Calculated properties

formula & symmetry & case & method & remark & result \\
\hline
CoPd$_{7}$Pt & Imm2, no. 44 & - & EAM (force field) & - & elastic Debye temperature θ$_{D}$ 300.7 K \\
In3Ga2Al3As8 & Cm & - & r2SCAN & - & lattice parameter a 7.141 Å; lattice parameter b 4.123 Å; lattice parameter c 27.13 Å \\
ordered MoVS$_{3.5}$Te$_{0.5}$ & P3m1, no. 156 & neutral Te$_\text{S}$ defect (site 6 of 7), 36-atom cell, from the pure elements & PET-OMat-S (machine-learned potential) & doubtful: it includes the strain energy of another functional's geometry & formation enthalpy 0.91 eV \\
YSc$_{3}$In$_{2}$N$_{6}$ & P3m1, no. 156 & neutral Sc$_\text{In}$ defect (site 1 of 2), 48-atom cell & r2SCAN & - & calculated widest band gap in the vicinity of the Fermi level 0.949 eV; calculated ε(lowest unoccupied) − ε(highest occupied) 0.949 eV \\